## wurtzite AlN (P63mc), Sr on Al's site, charge 0, spin 1/2, about Cs symmetry, nucleus: Al with 4 N at 1.87 to 1.90 Å, 3.19 Å from the atom with the most spin
r2SCAN on HSE06 geometries results
quadrupole coupling eQVzz/h of ²⁷Al: 2.13 MHz
net spin on the atom (in its Voronoi cell): -0.001 electrons

## alpha-Al2O3 (R-3c), Bi on Al's site, charge +1, spin 1/2, about C3 symmetry, nucleus: Al with 6 O at 1.84 to 2.01 Å, 2.93 Å from the atom with the most spin
PBEsol on HSE06 geometries results
quadrupole coupling eQVzz/h of ²⁷Al: 3.78 MHz
net spin on the atom (in its Voronoi cell): -0.001 electrons

## beta-gallia (C2/m), (Al_Ga–Be_Ga) defect complex, charge 0, spin 1/2, on the Ga site with 4 O at a mean 1.84 Å and the Ga site with 6 O at a mean 2.00 Å, about C1 symmetry, nucleus: Al with 6 O at 1.88 to 2.00 Å, part of the defect, 4.68 Å from the atom with the most spin
PBEsol on HSE06 geometries results
quadrupole coupling eQVzz/h of ²⁷Al: 2.23 MHz
net spin on the atom (in its Voronoi cell): 0.000 electrons

## hexagonal lanthanum(III) oxide (P-3m1), (Al_La–H_i) defect complex, charge 0, spin 1/2, about C1 symmetry, nucleus: Al with 4 O at 1.79 to 1.80 Å, part of the defect, 4.08 Å from the atom with the most spin
PBEsol on HSE06 geometries results
remark: this charge is never the stable one; the cell is far too small for this state
quadrupole coupling eQVzz/h of ²⁷Al: 6.82 MHz
net spin on the atom (in its Voronoi cell): 0.004 electrons

## hafnium zirconate (Pc), (Al_Zr–W_Hf) defect complex, polar orthorhombic phase, Hf and Zr in alternate (001) planes, charge -3, spin 1, about C1 symmetry, nucleus: Al with 6 O at 1.83 to 2.09 Å, part of the defect, 3.66 Å from the atom with the most spin
HSE06 results
quadrupole coupling eQVzz/h of ²⁷Al: -6.55 MHz
field-gradient asymmetry η: 0.39
net spin on the atom (in its Voronoi cell): 0.007 electrons
net s spin on the atom (in its PAW sphere): 0.003 electrons
net p spin on the atom (in its PAW sphere): 0.003 electrons
net d spin on the atom (in its PAW sphere): 0.001 electrons

## α-quartz silicon dioxide, (Al_Si–Hf_Si) defect complex, charge 0, spin 1/2, about C1 symmetry, nucleus: Al with 4 O at 1.68 to 1.79 Å, part of the defect, 1.79 Å from the atom with the most spin
r2SCAN on HSE06 geometries results
remark: HSE06, which gave the structure, may spread the hole too far
quadrupole coupling eQVzz/h of ²⁷Al: 13.7 MHz
net spin on the atom (in its Voronoi cell): -0.012 electrons

## diamond-cubic germanium, (Al_Ge–N_Ge) defect complex, at the measured lattice, charge -1, spin 1/2, about Cs symmetry, nucleus: Al with 1 N at 1.90 Å and 3 Ge at 2.49 to 2.54 Å, part of the defect, 3.61 Å from the atom with the most spin
DD-PBE0 on HSE06 geometries results
remark: this charge is never the stable one
quadrupole coupling eQVzz/h of ²⁷Al: -6.22 MHz
net spin on the atom (in its Voronoi cell): 0.012 electrons

## monoclinic hafnium dioxide (P21/c), (Al_Hf–Nb_Hf) defect complex, charge +1, spin 1/2, about C1 symmetry, nucleus: Al with 6 O at 1.84 to 2.09 Å, part of the defect, 2.07 Å from the atom with the most spin
DD-PBE0 on HSE06 geometries results
remark: a lower, rearranged state exists; the sign means little, as η is near 1
quadrupole coupling eQVzz/h of ²⁷Al: -6.09 MHz